Calculated properties

HSE12s+SOC gives Hf2SiO [P63/mmc] a volume per atom of 14 Å^3/atom.
WC gives CdSr4S5 [I4/mmm] a volume per atom of 26 Å^3/atom.
LDA+U gives GaNi2Zr2Sb [I-42d] a volume per atom of 17 Å^3/atom.
r²SCAN predicts that Cs2P2SO5 [Imm2] (+1% biaxial strain in the (001) plane) has a volume per atom of 24 Å^3/atom.
HSE06 gives PbSnSr6NF [F-43m] a volume per atom of 29 Å^3/atom.
MS-PBEl predicts that PtPN [P213] has a volume per atom of 12 Å^3/atom.
HSE06 gives Ru3Mo5 [Cmmm] a volume per atom of 15 Å^3/atom.
mBEEF gives TiW2Pt [Ama2] a volume per atom of 15 Å^3/atom.
r²SCAN gives Zn4SO3 [P-43m] a volume per atom of 13 Å^3/atom.
PET-OMat-S (machine-learned potential) gives Ti4ZnCoN2 [Amm2] a volume per atom of 12 Å^3/atom.
PBEsol gives AlIrTa [P-62m] a volume per atom of 15 Å^3/atom.
r²SCAN predicts that Ga3AsN2 [Cmc21] has a volume per atom of 14 Å^3/atom.
AM05 predicts that RbCsHBr [R3m] has a volume per atom of 38 Å^3/atom.
PBEsol predicts that RbKCa2Sb2 [P4mm] has a volume per atom of 39 Å^3/atom.
rVV10 predicts that CCl2F2 (Freon 12) [Fdd2] has a volume per atom of 19 Å^3/atom.
r²SCAN predicts that Li2TlAsCl6 [R-3] has a volume per atom of 27 Å^3/atom.